Simulation summary

compound & symmetry & case & theory & E − E_ref (PBEsol, ref: lower-energy structure in the trial report) [meV atom⁻¹] \\
\hline
β-cristobalite-like carbon dioxide & - & compare: structure & PBEsol against the same structure relaxed again & 306 \\
BN & F-43m & compare: structure & PBEsol against the same structure relaxed again & -29 \\
bridgmanite (magnesium metasilicate) & Pnma, No. 62 & compare: structure & PBEsol against the same structure relaxed again & 139 \\